Simulation summary

formula  space group  theory  formation energy per atom [eV/atom]
cubic W$_6$IrAl  Pm$\bar{3}$, No. 200  hybrid DFT (HSE06)  -0.03